Computed values

LaIrAs2 in Cmcm
functional: r2SCAN
interband contribution to ε2 at 3 eV: 13
interband contribution to ε2 at 5 eV: 9.1

Y3Mg in Immm
functional: r2SCAN
interband contribution to ε2 at 3 eV: 7.8
interband contribution to ε2 at 5 eV: 4.2

TiWGe in Pnma
functional: r2SCAN
interband contribution to ε2 at 0.5 eV: 69
interband contribution to ε2 at 0.75 eV: 42
interband contribution to ε2 at 1 eV: 33
interband contribution to ε2 at 1.25 eV: 28
interband contribution to ε2 at 1.5 eV: 23
interband contribution to ε2 at 2 eV: 24

BaRhAuSb2 in P4/nmm
functional: r2SCAN+rVV10
interband contribution to ε2 at 0.5 eV: 38
interband contribution to ε2 at 0.75 eV: 28
interband contribution to ε2 at 1 eV: 22
interband contribution to ε2 at 1.25 eV: 16
interband contribution to ε2 at 1.5 eV: 13
interband contribution to ε2 at 2 eV: 11

LaPdAuSn in P6_3mc
functional: r2SCAN
interband contribution to ε2 at 3 eV: 11
interband contribution to ε2 at 5 eV: 8.9

Sc4IrPd2Ag in R-3m
functional: r2SCAN
interband contribution to ε2 at 3 eV: 5.4
interband contribution to ε2 at 5 eV: 11

Sc3Ni2Si3 in Cmcm
functional: r2SCAN
interband contribution to ε2 at 0.5 eV: 61
interband contribution to ε2 at 0.75 eV: 38
interband contribution to ε2 at 1 eV: 28
interband contribution to ε2 at 1.25 eV: 22
interband contribution to ε2 at 1.5 eV: 22
interband contribution to ε2 at 2 eV: 17

LaIrGeN in P4/nmm
functional: r2SCAN
interband contribution to ε2 at 0.5 eV: 0.22
interband contribution to ε2 at 0.75 eV: 0.26
interband contribution to ε2 at 1 eV: 0.21
interband contribution to ε2 at 1.25 eV: 0.97
interband contribution to ε2 at 1.5 eV: 5.4
interband contribution to ε2 at 2 eV: 5.8